amorphous InGaZnO4 with a low mass density of 4.75 g cm⁻³, In atom (with a share of the trapped electrons; neighbours O at 2.08, 2.17, 2.27 and 2.54 Å; nearest metal Ga at 2.61 Å; 1.46 Å from the defect) at an O vacancy (charge 0; the missing O was bonded to 2 In and 1 Ga; nearest metals In at 1.5 Å, Ga at 1.9 Å, Zn at 3.0 Å, In at 3.1 Å and Ga at 3.4 Å) / r2SCAN ΔSCF (remark: not checked against measurements; a learned potential made the glass; includes a lasting rearrangement of the glass) / In 3d chemical shift in binding energy, referenced to the average of all In sites in the defect-free film -0.28 eV